Q: What does r2SCAN meta-GGA give for monoclinic CuPd4Sn (No. 12)?
A: The maximum ρλ over the transport axes is 11.6 ×10⁻¹⁶ Ω m².